Mg3SeS2 in Cc; G0W0@r²SCAN (with r²SCAN's spin-orbit coupling added); theoretical least direct gap by G0W0 with spin-orbit coupling: 5.03 eV; theoretical excess of the least direct gap over the band gap by G0W0 with spin-orbit coupling: 0.00 eV
ferroelectric LiNbO3; G0W0@r²SCAN (with r²SCAN's spin-orbit coupling added); theoretical least direct gap by G0W0 with spin-orbit coupling: 5.41 eV; theoretical excess of the least direct gap over the band gap by G0W0 with spin-orbit coupling: 0.08 eV
orthorhombic HgCd2Te2S in #36; G0W0@r²SCAN (with r²SCAN's spin-orbit coupling added); theoretical least direct gap by G0W0 with spin-orbit coupling: 1.14 eV; theoretical excess of the least direct gap over the band gap by G0W0 with spin-orbit coupling: 0.00 eV
hardystonite (Ca2ZnSi2O7); G0W0@r²SCAN (with r²SCAN's spin-orbit coupling added); theoretical least direct gap by G0W0 with spin-orbit coupling: 7.55 eV; theoretical excess of the least direct gap over the band gap by G0W0 with spin-orbit coupling: 0.30 eV
tetragonal Hg2GeSiP4 in #82; G0W0@r²SCAN (with r²SCAN's spin-orbit coupling added); theoretical least direct gap by G0W0 with spin-orbit coupling: 1.38 eV; theoretical excess of the least direct gap over the band gap by G0W0 with spin-orbit coupling: 0.00 eV
orthorhombic SnTe in #62; G0W0@r²SCAN (with r²SCAN's spin-orbit coupling added); theoretical least direct gap by G0W0 with spin-orbit coupling: 0.90 eV; theoretical excess of the least direct gap over the band gap by G0W0 with spin-orbit coupling: 0.37 eV
tetragonal Mg3CdSe4 in #121; G0W0@r²SCAN (with r²SCAN's spin-orbit coupling added); theoretical least direct gap by G0W0 with spin-orbit coupling: 3.72 eV; theoretical excess of the least direct gap over the band gap by G0W0 with spin-orbit coupling: 0.00 eV
Rb2SiF6 in Fm-3m; G0W0@r²SCAN (with r²SCAN's spin-orbit coupling added); theoretical least direct gap by G0W0 with spin-orbit coupling: 12.70 eV; theoretical excess of the least direct gap over the band gap by G0W0 with spin-orbit coupling: 0.00 eV
orthorhombic MgSiN2 in #33; G0W0@r²SCAN; theoretical least direct gap by G0W0 with spin-orbit coupling: 6.76 eV; theoretical excess of the least direct gap over the band gap by G0W0 with spin-orbit coupling: 0.45 eV
monoclinic Ag2CdSnSe2S2 in #5; G0W0@r²SCAN (with r²SCAN's spin-orbit coupling added); theoretical least direct gap by G0W0 with spin-orbit coupling: 0.98 eV; theoretical excess of the least direct gap over the band gap by G0W0 with spin-orbit coupling: 0.00 eV
orthorhombic N2O in #62; G0W0@r²SCAN; theoretical least direct gap by G0W0 with spin-orbit coupling: 11.12 eV; theoretical excess of the least direct gap over the band gap by G0W0 with spin-orbit coupling: 0.00 eV
orthorhombic AgCd2AlS4 in #31; G0W0@r²SCAN (with r²SCAN's spin-orbit coupling added); theoretical least direct gap by G0W0 with spin-orbit coupling: 2.91 eV; theoretical excess of the least direct gap over the band gap by G0W0 with spin-orbit coupling: 0.00 eV